Formula; Symmetry; Case; Method; Remark; Result; experiment
Y6ScBN8; P2/m; -; r²SCAN; -; "theoretical density 5.442 g cm⁻³; average nearest-neighbour interatomic distance 2.282 Å; unit-cell edge length a 5.997 Å; unit-cell parameter b 3.282 Å; unit-cell parameter c 10.97 Å; cell angle beta (conventional cell) 97.87 deg"; -
Sr₂AlTaO₆; P4/mmm, tetragonal; started as P4/mmm (form 2); HSE06; -; "theoretical density 6.611 g cm⁻³; average nearest-neighbour interatomic distance 2.083 Å; unit-cell edge length a 3.924 Å; unit-cell parameter c 7.816 Å; min. NN distance for Al 1.953 Å"; -
Cu₂Ag₆In; Immm, orthorhombic; -; r²SCAN; -; "theoretical density 9.928 g cm⁻³; average nearest-neighbour interatomic distance 2.770 Å; unit-cell edge length a 4.021 Å; unit-cell parameter b 8.582 Å; unit-cell parameter c 8.620 Å; average distance from the Ag site to its 12 nearest neighbors 2.861 Å"; -
Ni₂CoTaO₆; R3, rhombohedral; -; r²SCAN; -; "theoretical density 7.372 g cm⁻³; average nearest-neighbour interatomic distance 1.944 Å; unit-cell edge length a 5.039 Å; unit-cell parameter c 13.93 Å; average distance from the Co site to its 6 nearest neighbors 2.049 Å"; -
AuHg₂InS₄; Cm, monoclinic; -; r²SCAN; -; "theoretical density 6.884 g cm⁻³; average nearest-neighbour interatomic distance 2.471 Å; unit-cell edge length a 15.37 Å; unit-cell parameter b 4.125 Å; unit-cell parameter c 7.243 Å; cell angle beta (conventional cell) 117.9 deg"; -
Pt₂Ni₂CoRu₃; I4mm, tetragonal; -; r²SCAN; -; "theoretical density 13.89 g cm⁻³; average nearest-neighbour interatomic distance 2.577 Å; unit-cell edge length a 3.763 Å; unit-cell parameter c 14.69 Å; average distance from the Co site to its 12 nearest neighbors 2.595 Å"; -
TaVPt₂Se₈; P1̄, triclinic; -; r²SCAN+rVV10; -; "theoretical density 7.813 g cm⁻³; average nearest-neighbour interatomic distance 2.532 Å; unit-cell edge length a 6.886 Å; unit-cell parameter b 6.984 Å; unit-cell parameter c 7.202 Å; average distance from the Pt site to its 6 nearest neighbors 2.525 Å"; -
FeNi₃S₄; P4̄3m, cubic; -; PBEsol; -; "theoretical density 4.676 g cm⁻³; average nearest-neighbour interatomic distance 2.162 Å; unit-cell edge length a 5.039 Å; average distance from the Fe site to its 4 nearest neighbors 2.156 Å"; -
YMn₃Zn₉; C2/m, monoclinic; -; PBEsol; not the ground state; "theoretical density 7.313 g cm⁻³; average nearest-neighbour interatomic distance 2.578 Å; unit-cell edge length a 5.079 Å; unit-cell parameter b 12.31 Å; unit-cell parameter c 6.571 Å; cell angle beta (conventional cell) 111.5 deg"; -
RhCo₂Cu₂Al; Imm2, orthorhombic; -; r²SCAN; -; "theoretical density 8.401 g cm⁻³; average nearest-neighbour interatomic distance 2.420 Å; unit-cell edge length a 4.153 Å; unit-cell parameter b 4.904 Å; unit-cell parameter c 7.276 Å; average distance from the Rh site to its 11 nearest neighbors 2.578 Å"; -
La2NiAl4Si2; I4/mmm; -; PBEsol; -; "theoretical density 4.800 g cm⁻³; average nearest-neighbour interatomic distance 2.645 Å; unit-cell edge length a 4.190 Å; unit-cell parameter c 19.73 Å; average distance from the La site to its 9 nearest neighbors 3.107 Å"; -
Fe₃PdNi₁₂; P4/mmm, tetragonal; -; r²SCAN; -; "theoretical density 9.184 g cm⁻³; average nearest-neighbour interatomic distance 2.470 Å; unit-cell edge length a 3.543 Å; unit-cell parameter c 14.09 Å; average distance from the Pd site to its 12 nearest neighbors 2.548 Å"; -
MnGe₂; C2/m, monoclinic; -; PBEsol; -; "theoretical density 7.890 g cm⁻³; average nearest-neighbour interatomic distance 2.429 Å; unit-cell edge length a 8.742 Å; unit-cell parameter b 3.058 Å; unit-cell parameter c 7.146 Å; cell angle beta (conventional cell) 118.1 deg"; -
Mo₂VCr₂N₅; R3m, rhombohedral; -; PBEsol; doubtful; "theoretical density 7.643 g cm⁻³; average nearest-neighbour interatomic distance 2.050 Å; unit-cell edge length a 2.920 Å; unit-cell parameter c 36.79 Å; average distance from the Mo site to its 6 nearest neighbors 2.160 Å"; -
ordered ScSbSe₁.₅Te₁.₅; Imm2, orthorhombic; -; r²SCAN; -; "theoretical density 5.588 g cm⁻³; average nearest-neighbour interatomic distance 2.803 Å; unit-cell edge length a 3.863 Å; unit-cell parameter b 5.524 Å; unit-cell parameter c 26.55 Å; average distance from the Sc site to its 6 nearest neighbors 2.810 Å"; -
Na₃AuS₂; R32, rhombohedral; -; PBEsol; -; "theoretical density 3.103 g cm⁻³; average nearest-neighbour interatomic distance 2.486 Å; unit-cell edge length a 7.764 Å; unit-cell parameter c 10.15 Å; average distance from the Na site to its 2 nearest neighbors 2.690 Å"; -
TiSn₂S₄Se₂; C2/m, monoclinic; -; r²SCAN+rVV10; -; "theoretical density 4.566 g cm⁻³; average nearest-neighbour interatomic distance 2.537 Å; unit-cell edge length a 19.01 Å; unit-cell parameter b 3.635 Å; unit-cell parameter c 6.018 Å; cell angle beta (conventional cell) 91.49 deg"; -
ZnCu₄In; F4̄3m, cubic; -; r²SCAN; -; "theoretical density 8.765 g cm⁻³; average nearest-neighbour interatomic distance 2.577 Å; unit-cell edge length a 6.905 Å; average distance from the Zn site to its 16 nearest neighbors 2.894 Å"; -
Ta₂RuN₃; P6̄, hexagonal; -; r²SCAN; -; "theoretical density 12.33 g cm⁻³; average nearest-neighbour interatomic distance 2.054 Å; unit-cell edge length a 5.153 Å; unit-cell parameter c 2.959 Å; average distance from the Ru site to its 6 nearest neighbors 2.211 Å"; -
CuAg₃Au₃In₃; P3m1, trigonal; -; PBEsol; -; "theoretical density 11.35 g cm⁻³; average nearest-neighbour interatomic distance 2.694 Å; unit-cell edge length a 4.476 Å; unit-cell parameter c 11.15 Å; average distance from the Ag site to its 11 nearest neighbors 2.911 Å"; -
GaCl₃; P1̄, triclinic; at 8 GPa; r²SCAN+D3(BJ); -; "theoretical density 3.707 g cm⁻³; average nearest-neighbour interatomic distance 2.142 Å; shortest Ga–X distance (X in the first shell) 2.096 Å; d_max from Ga to its first coordination shell 2.464 Å; relative volume change -30.79 %"; GaCl3 (triclinic, P-1) at ambient pressure: density 2.47 g/cm³
BaSn₃S₄; Cmmm, orthorhombic; -; r²SCAN; -; "theoretical density 4.807 g cm⁻³; average nearest-neighbour interatomic distance 2.952 Å; unit-cell edge length a 8.482 Å; unit-cell parameter b 11.96 Å; unit-cell parameter c 4.234 Å; average distance from the Sn site to its 6 nearest neighbors 2.969 Å"; -
TiMoPt₄; Pmmm, orthorhombic; -; r²SCAN; -; "theoretical density 16.83 g cm⁻³; average nearest-neighbour interatomic distance 2.745 Å; unit-cell edge length a 2.792 Å; unit-cell parameter b 3.870 Å; unit-cell parameter c 8.442 Å; average distance from the Ti site to its 12 nearest neighbors 2.776 Å"; -
CaHgGe; P6₃mc, hexagonal; -; r²SCAN; -; "theoretical density 7.430 g cm⁻³; average nearest-neighbour interatomic distance 2.844 Å; unit-cell edge length a 4.598 Å; unit-cell parameter c 7.650 Å; min. NN distance for Hg 2.737 Å"; -